{"compound": "alpha-quartz silica", "space_group": "P3₂21", "system": "interstitial Li atom (Liᵢ), net spin 1 μB at charge 0 and 0 μB at charge -1", "method": "DD-r²SCAN", "remark": "one charge is never the lowest (negative U); one vibration describes it poorly; such values missed their lab check", "electron–phonon coupling strength (Huang–Rhys factor) in charge state 0, from the geometry of charge state -1": 35, "ħω_eff, charge state q = 0, along the 0/-1 configuration coordinate [meV]": 60, "electron–phonon coupling strength (Huang–Rhys factor) in charge state -1, from the geometry of charge state 0": 67, "ħω_eff, charge state q = -1, along the 0/-1 configuration coordinate [meV]": 39, "emission linewidth at 0 K for hole capture by the -1 charge state [eV]": 0.59}